Calculated properties

At the r2SCAN level, TlScC2O6 [C2/c] shows a 2p orbital population per C atom (occupied states) of 1.4, a normalized first moment of the occupied C 2p projected density of states about the VBM of -6.10 eV, a 2p orbital population per O atom (occupied states) of 4.8 and a normalized first moment of the occupied O 2p projected density of states about the VBM of -3.23 eV.